First-principles data

| formula | symmetry | method | result |
|---|---|---|---|
| Sn7Ni2Nd3 | Cmmm, no. 65 | DFT-r2SCAN | free-carrier plasma frequency 3.39 eV; vF,rms 6.07 ×10⁵ m/s; ρ0 × λ 27.9 ×10⁻¹⁶ Ω m²; minimum plasma energy ħω_p 2.70 eV; ħω_p (max) 3.98 eV; ρλ product along the best axis 21.0 ×10⁻¹⁶ Ω m² |
| Cu3Pt4Ni2 | C2/m, no. 12 | DFT-r2SCAN | free-carrier plasma frequency 4.62 eV; vF,rms 4.09 ×10⁵ m/s; ρ0 × λ 12.2 ×10⁻¹⁶ Ω m²; minimum plasma energy ħω_p 4.35 eV; ħω_p (max) 5.01 eV; ρλ product along the best axis 9.80 ×10⁻¹⁶ Ω m² |
| Pu2PaCa3N6 | C2/m, no. 12 | DFT-r2SCAN | free-carrier plasma frequency 0.73 eV; vF,rms 0.93 ×10⁵ m/s; ρ0 × λ 96.9 ×10⁻¹⁶ Ω m²; minimum plasma energy ħω_p 0.57 eV; ħω_p (max) 0.97 eV; ρλ product along the best axis 59.1 ×10⁻¹⁶ Ω m² |
| Au4Ba3Si4 | C2/m, no. 12 | DFT-r2SCAN | free-carrier plasma frequency 3.15 eV; vF,rms 4.26 ×10⁵ m/s; ρ0 × λ 22.3 ×10⁻¹⁶ Ω m²; minimum plasma energy ħω_p 2.82 eV; ħω_p (max) 3.72 eV; ρλ product along the best axis 16.8 ×10⁻¹⁶ Ω m² |
| Zn3Au4MgCa2 | P-4m2, no. 115 | DFT-r2SCAN | free-carrier plasma frequency 5.37 eV; vF,rms 7.82 ×10⁵ m/s; ρ0 × λ 13.9 ×10⁻¹⁶ Ω m²; minimum plasma energy ħω_p 4.76 eV; ħω_p (max) 5.65 eV; ρλ product along the best axis 12.4 ×10⁻¹⁶ Ω m² |
| Ga3Mg | I4/mmm, no. 139 | DFT-r2SCAN | free-carrier plasma frequency 9.67 eV; vF,rms 14.1 ×10⁵ m/s; ρ0 × λ 7.73 ×10⁻¹⁶ Ω m²; minimum plasma energy ħω_p 9.64 eV; ħω_p (max) 9.72 eV; ρλ product along the best axis 7.60 ×10⁻¹⁶ Ω m² |
| YAuGa2 | Cmcm | DFT-r2SCAN | free-carrier plasma frequency 4.10 eV; vF,rms 5.90 ×10⁵ m/s; ρ0 × λ 19.6 ×10⁻¹⁶ Ω m²; minimum plasma energy ħω_p 3.85 eV; ħω_p (max) 4.53 eV; ρλ product along the best axis 15.5 ×10⁻¹⁶ Ω m² |
| Al16Pt7Ti6 | Fm-3m, no. 225 | DFT-r2SCAN | free-carrier plasma frequency 2.71 eV; vF,rms 3.62 ×10⁵ m/s; ρ0 × λ 28.9 ×10⁻¹⁶ Ω m² |